Formula	Space group	lab value	Method	Remark	Result
CaPdAlSi2	I-4m2	-	MACE-MPA-0 (machine-learned potential)	without LO-TO splitting	ω_max(Γ) 400 cm^-1
thorium nitride chloride	P4/nmm	a = 4.097, c = 6.895 Å (PbFCl type)	r²SCAN	-	lattice parameter a 4.089 angstrom; c lattice constant 7.008 angstrom